Computed values

A vacancy on the oxygen sublattice in monoclinic ZrO2 (charge -1, spin 1/2, on the O site with 4 Zr at a mean 2.21 Å, about C1 symmetry, nucleus: Zr with 6 O at 2.03 to 2.32 Å, 3.31 Å from the atom with the most spin) was studied in PBEsol on HSE06 geometries (remark: hardly checked against measurements for such a metal; the orbital term is left out, and may be large; the isotropic part lacks core polarization), where its axial ⁹¹Zr hyperfine coupling b (A∥ = a + 2b) equals 3.18 MHz.
Within DFT (r2SCAN), LaIrIn5 (P4/mmm) (r2SCAN structure) is found to have a ballistic conductance per area (across the (001) plane) of 0.334 ×10¹⁵ S/m², a ballistic conductance per area (across the (100) plane) of 0.427 ×10¹⁵ S/m², a ballistic conductance per area (across the (110) plane) of 0.463 ×10¹⁵ S/m², a ballistic conductance per area (across the (101) plane) of 0.415 ×10¹⁵ S/m² and a ballistic conductance per area (across the (111) plane) of 0.446 ×10¹⁵ S/m².
Rh on In's site in bixbyite In2O3 (Ia-3) (in its lowest form at each charge) was studied in DD-r2SCAN (remark: not checked against measurements), where its relaxation volume (charge +1, Fermi level at the valence band top) equals -6.4 Å³ and its relaxation volume (charge +1, Fermi level at the conduction band bottom) equals -0.7 Å³.
Scandium substituting for silicon in sinoite (Si2ON2) was studied in DD-RSH-CAM (remark: a lower state may be missing; a further charge may be stable; this method missed its lab check), where its highest stable charge equals 1 e and its lowest stable charge equals -3 e.
Within DFT (LDA), Y/Ta co-substituted rutile TiO2 (1 Y and 1 Ta per 16 f.u., each replacing one Ti) (lowest-energy configuration found, relaxed at zero stress, space group Cm, ideal rutile axes a ≤ b, single domain, clamped, 0 K) (remark: the same calculation in r2SCAN+rVV10 missed its lab check; the rutile cell can't hold a distortion that may lower it; a very soft mode makes the permittivity uncertain along one axis; functionals disagree on how polar it is; the cell is polar, so this may be a frozen ferroelectric's response; undoped rutile TiO2 comes out much too soft) is found to have a mean static permittivity of 680, a static permittivity along a of 429, a static permittivity along b of 429 and a static permittivity along c of 1170.
C migration by the interstitial mechanism in Ta (Im-3m) (path: the lowest for long-range travel) was studied in RPBE, where its migration barrier equals 1.53 eV.
gaseous Al(N(CH3)2)(C2H5)2 (10 Pa in 100 Pa N2) was studied in unimolecular rate theory on CCSD(T)//PBE0-D3(BJ) (remark: the same calculation in ωB97M-V missed its lab check on main-group rates), where its log10 of the total one-step unimolecular decomposition rate in s⁻¹ (100 °C) equals -10.1, its log10 of the total one-step unimolecular decomposition rate in s⁻¹ (200 °C) equals -5.2, its log10 of the total one-step unimolecular decomposition rate in s⁻¹ (300 °C) equals -1.9, its log10 of the total one-step unimolecular decomposition rate in s⁻¹ (400 °C) equals 0.3 and its temperature at which the total one-step unimolecular decomposition rate reaches 0.01 s⁻¹ equals 300 °C.
Within HSE06 ΔSCF on r2SCAN+rVV10 geometries, a C atom (in C6H18HfN3; bonded to 3 H and C; one of 2 alike) of the adsorbed product of the step N-Hf(NEtMe)3* + NH3 → N-Hf(NH2)(NEtMe)2* + HNEtMe (earlier: Hf(NEtMe)4 binds at N-H and loses NEtMe as HNEtMe) on (0001) face of beta-Si3N4 bearing 6.0 NH2 and 6.0 NH species per square nanometre (0.67 nm⁻² coverage) (remark: its lab check passed, but had no case like this; the product may have lower forms) is found to have a core-level C 1s binding energy (from the vacuum level of the adsorbate-free surface, calibrated to one measured line) of 288.51 eV.